Simulation summary

compound	symmetry	system	functional	average distance between the defect N atom and 3 neighboring Ti atoms [angstrom]	average distance between the defect F atom and 2 neighboring Ti atoms [angstrom]
anatase TiO2	I41/amd	F on O's site next to N on O's site, charge 0, Cs symmetry	PBEsol at r²SCAN's lattice	1.903	2.062